CaCrSb (P4/nmm) / r²SCAN+rVV10 / density ρ: 4.84 g/cm³ / energy above the lowest-energy combination of other phases: 39 meV/atom / cohesive energy: 3.61 eV atom⁻¹
intermetallic LuIrBe (P6_3/mmc, No. 194) / PBEsol, at 300 K with vibrations / V(300 K) from PBEsol including phonons: 16.38 A^3/atom